Computed values

the MgYPd (001) surface [Pnma] (film thickness 4.3 Å) was studied in HSE06, where its computed E_gap equals 0.00 eV.
Within HSE12, the PdNiF6 (10-10) surface [R-3] (film thickness 7.1 Å) is found to have a net magnetization of 0.15 μB/atom.
LuHOSe [P21/m] was studied in r²SCAN (remark: doubtful), where its directionally averaged hole effective mass (harmonic mean) equals 0.769 m₀.
An atomically thin sheet of Pd3V2S8 [P-3m1] (1 layer thick) was studied in r²SCAN+D3(BJ), where its energy of cleavage equals 0.47 J/m².
A neutral I vacancy (site 2 of 2) in a sheet of ZrI2 (36-atom cell, I-rich) was studied in r²SCAN (remark: doubtful: it includes the strain energy of another functional's geometry), where its defect formation energy equals 3.02 eV.
A neutral Mo-site vacancy (V_Mo) in Mo2CrPtN [P4/mmm] (supercell size: 30 atoms) was studied in r²SCAN (remark: doubtful), where its avg. 1NN radial relaxation around the defect (+ outward, − inward) equals -0.117 angstrom and its max. displacement of host atoms equals 0.117 angstrom.
Within PET-OMat-S+D3(BJ) (machine-learned potential), the (100) surface of Na2SrCoO4 [I-4] (5.7 Å film) is found to have a surface energy per unit area of 0.88 J/m².
Within MS0, Ba2Au4AlGe3 [P-4m2] is found to have a density of states N(E) averaged over approximately EF ± 0.4 eV of 0.442 states/eV per atom.
Within BEEF-vdW, Cu substituting for Cr in CaCrNiAs2 [I-4m2] (1 in 5) is found to have a density of states N(E) averaged over approximately EF ± 0.4 eV of 0.557 states/eV per atom, a spin polarisation in the vicinity of the Fermi level of 23.93 %, a M_tot per cell of 5.793 Bohr magnetons and a largest on-site spin moment of 1.949 Bohr magnetons.
Sc-site Hf (Hf_Sc) in SrScSb [I4/mmm] (site fraction 1/10) was studied in r²SCAN+rVV10, where its density of states N(E) averaged over approximately EF ± 0.4 eV equals 0.988 states/eV per atom.
In2BiS4 [Imma] was studied in r²SCAN, where its atomic volume equals 26.0 Å³ per atom.
Sn-site Al (Al_Sn) (site 2 of 2) in SnTaO3 [C2] (site fraction 1/6) was studied in HSE06, where its computed HOMO-LUMO gap equals 0.000 eV.